{"compound": "WTiV2O8", "space_group": "Pm", "method": "PBEsol", "density of states within about 0.4 eV of the Fermi level [states/eV per atom]": 0.405, "spin polarisation near the Fermi level [%]": 58.94, "largest spin moment on one atom [μB]": 1.467}
{"compound": "TaMoSe3Te", "space_group": "P3m1", "system": "neutral interstitial Mo, 24-atom supercell", "method": "PBE", "remark": "doubtful: the average over energy may be far from the value at the Fermi level itself, and can even change the other way", "density of states within about 0.4 eV of the Fermi level [states/eV per atom]": 0.473}
{"compound": "Bi2RuFeO6", "space_group": "R3", "system": "neutral Li interstitial, 30-atom cell", "method": "PBE", "remark": "not the ground state", "density of states within about 0.4 eV of the Fermi level [states/eV per atom]": 0.506, "spin polarisation near the Fermi level [%]": -24.86, "net spin moment of the cell [μB]": 14.2, "largest spin moment on one atom [μB]": 3.358}
{"compound": "Si2CGe", "space_group": "R3m", "method": "LDA", "density of states within about 0.4 eV of the Fermi level [states/eV per atom]": 0.200}